[HSE06 hybrid DFT] TiRu3C (Pm-3m): density of states N(E) averaged over approximately EF ± 0.2 eV = 0.180 states/eV per atom, shear modulus (VRH average) = 200.3 GPa, VRH Young's modulus = 494.0 GPa, second-order elastic constant C11 = 649.3 GPa, second-order elastic constant C12 = 138.2 GPa, second-order elastic constant C44 = 170.1 GPa
[HSE06 hybrid DFT] cubic W3Rh (Fm-3m, #225): density of states N(E) averaged over approximately EF ± 0.2 eV = 1.117 states/eV per atom, average Fermi velocity = 3.279 10⁵ m/s
[HSE12s] hexagonal La2PtPdP2 (P-6m2, #187): density of states N(E) averaged over approximately EF ± 0.2 eV = 0.222 states/eV per atom
[HISS] Mo4V2C3 (P31m): density of states N(E) averaged over approximately EF ± 0.2 eV = 0.353 states/eV per atom
[OFR2] hexagonal Sc2PBi (P63/mmc, #194), +1% biaxial strain in the (11-20) plane: density of states N(E) averaged over approximately EF ± 0.2 eV = 0.504 states/eV per atom, strain energy per atom = 1.658 meV per atom, average of the two in-plane principal stresses (tension taken as positive) = 1.112 GPa
[HSE06 hybrid DFT] Au3Sn (Pmmn): density of states N(E) averaged over approximately EF ± 0.2 eV = 0.224 states/eV per atom
[r2SCAN+rVV10] Hf2CuNi (Amm2): density of states N(E) averaged over approximately EF ± 0.2 eV = 0.886 states/eV per atom, average Fermi velocity = 2.393 10⁵ m/s
[mBEEF] ScZrRuCu (F-43m), on the lattice of ScZrRuIr: density of states N(E) averaged over approximately EF ± 0.2 eV = 0.569 states/eV per atom
[DFT (PBEsol)] VSi (Pnma): density of states N(E) averaged over approximately EF ± 0.2 eV = 0.885 states/eV per atom
[mBEEF] Heusler MnCo2Sn, +1.12% shear strain between [110] and [001]: density of states N(E) averaged over approximately EF ± 0.2 eV = 0.529 states/eV per atom, average Fermi velocity = 4.232 10⁵ m/s, spin polarisation in the vicinity of the Fermi level = 0.36 %, maximum local spin moment = 3.525 μB; vs expt.: unstrained MnCo2Sn (L2_1, Fm-3m): ordered moment 4 μB (for Mn)
[DFT (PBEsol)] BaZnGe (P63/mmc), on the lattice of CaZnGe: density of states N(E) averaged over approximately EF ± 0.2 eV = 0.210 states/eV per atom
[r2SCAN meta-GGA] orthorhombic LaGe (lanthanum monogermanide) (Pnma, #62): density of states N(E) averaged over approximately EF ± 0.2 eV = 0.775 states/eV per atom
[DFT (PBEsol)] trigonal CeZrPd2Sb2 (P-3m1, #164) (remark: not the ground state): density of states N(E) averaged over approximately EF ± 0.2 eV = 2.102 states/eV per atom, spin polarisation in the vicinity of the Fermi level = 72.17 %, shear modulus (VRH average) = 41.70 GPa, VRH Young's modulus = 110.0 GPa, second-order elastic constant C11 = 200.9 GPa, second-order elastic constant C12 = 84.67 GPa
[MS-B86bl] ZrSi2 (Cmcm), +1.5% uniaxial strain along [100]: density of states N(E) averaged over approximately EF ± 0.2 eV = 0.246 states/eV per atom, strain energy per atom = 2.270 meV per atom, σ_uniaxial (tensile > 0) = 2.933 GPa
[HSEsol] tetragonal Y2ScInO (P4/mmm, #123): density of states N(E) averaged over approximately EF ± 0.2 eV = 0.598 states/eV per atom
[r2SCAN+rVV10] tetragonal LaRhP (I41md, #109): density of states N(E) averaged over approximately EF ± 0.2 eV = 0.522 states/eV per atom
[DFT (PBEsol)] hexagonal Hf4SiC2P (P-6m2, #187): density of states N(E) averaged over approximately EF ± 0.2 eV = 0.329 states/eV per atom, shear modulus (VRH average) = 121.7 GPa, VRH Young's modulus = 298.4 GPa, second-order elastic constant C11 = 308.8 GPa, second-order elastic constant C12 = 89.65 GPa, second-order elastic constant C13 = 126.2 GPa
[WC] Co4Ni (Immm), +2.4% biaxial strain in the (100) plane: density of states N(E) averaged over approximately EF ± 0.2 eV = 1.167 states/eV per atom, spin polarisation in the vicinity of the Fermi level = -73.74 %, maximum local spin moment = 1.748 μB
[DFT (PBEsol)] BaNiSn3 (I4mm): density of states N(E) averaged over approximately EF ± 0.2 eV = 0.369 states/eV per atom
[revTPSS] Ga3AsS2 (Immm): density of states N(E) averaged over approximately EF ± 0.2 eV = 0.256 states/eV per atom
[r2SCAN+SOC] tetragonal Nb5Mo3 (P4/mmm, #123): density of states N(E) averaged over approximately EF ± 0.2 eV = 0.765 states/eV per atom
[SCAN] cubic TiPtCoAl (F-43m, #216) (remark: not the ground state): density of states N(E) averaged over approximately EF ± 0.2 eV = 0.197 states/eV per atom, average Fermi velocity = 2.766 10⁵ m/s, spin polarisation in the vicinity of the Fermi level = 70.24 %, maximum local spin moment = 1.704 μB
[AM05] monoclinic Sr3Tl2As4 (C2/m, #12): density of states N(E) averaged over approximately EF ± 0.2 eV = 0.123 states/eV per atom
[WC] orthorhombic BaPtAu4 (Cmmm, #65): density of states N(E) averaged over approximately EF ± 0.2 eV = 0.298 states/eV per atom